Simulation summary

At the r2SCAN meta-GGA level, Pt5In in P-62m (+0.8% biaxial strain in the (0001) plane) shows a strain along the (0001) plane normal of -0.988 %. At the GGA-PBEsol level, Ca3Al2Te6 in R3 (-2% biaxial strain in the (0001) plane) shows a strain along the (0001) plane normal of 0.913 %. At the r2SCAN+rVV10 level, 3R graphite (C) (-0.8% biaxial strain in the (0001) plane) shows a strain along the (0001) plane normal of -0.207 %. According to r2SCAN+rVV10, Sc2GeSb2Te7 in P-3m1 (+2% biaxial strain in the (0001) plane) has a strain along the (0001) plane normal of -1.546 %. According to GGA-PBEsol, TlInCl3 in R3 (+1.5% biaxial strain in the (0001) plane) has a strain along the (0001) plane normal of -3.167 %. At the r2SCAN meta-GGA level, MnNi3Ga2 in P-3m1 (+1.5% biaxial strain in the (0001) plane) shows a strain along the (0001) plane normal of -0.818 %. At the r2SCAN meta-GGA level, MgZn2N2 in P-3m1 (-1% biaxial strain in the (0001) plane) shows a strain along the (0001) plane normal of 0.934 %. According to r2SCAN meta-GGA, ordered Mg0.5Zn0.5O in P3m1 (-2% biaxial strain in the (0001) plane) has a strain along the (0001) plane normal of 2.063 %. According to GGA-PBEsol, GaAl2B2N5 in R3m (-1.5% biaxial strain in the (0001) plane) has a strain along the (0001) plane normal of 0.502 %. According to r2SCAN meta-GGA, Co2AlGe2 in P-3m1 (-1% biaxial strain in the (0001) plane) has a strain along the (0001) plane normal of 0.588 %. According to HSE06 hybrid DFT, CdAlSbSe in R3m (-2% biaxial strain in the (0001) plane) has a strain along the (0001) plane normal of 1.267 %. According to r2SCAN meta-GGA, YNi3Cu2 in P6/mmm (+1.5% biaxial strain in the (0001) plane) has a strain along the (0001) plane normal of -1.031 %. According to r2SCAN meta-GGA, ordered Sn0.125Si0.875 in R3 (+1.5% biaxial strain in the (0001) plane) has a strain along the (0001) plane normal of -1.078 %. According to r2SCAN meta-GGA, KCuCl2 in R-3m (+2% biaxial strain in the (0001) plane) has a strain along the (0001) plane normal of -1.600 %. At the r2SCAN+D3(BJ) level, WSTe in P-3m1 (+2.4% biaxial strain in the (0001) plane) shows a strain along the (0001) plane normal of -0.971 %. According to r2SCAN meta-GGA, Nb2V3Fe in R-3m (+3% biaxial strain in the (0001) plane) has a strain along the (0001) plane normal of -3.248 %.